Within r2SCAN meta-GGA, Mo<sub>2</sub>AuS<sub>4</sub>Br [Pmm2] is found to have a total magnetic moment per atom of 0.00 μB per atom.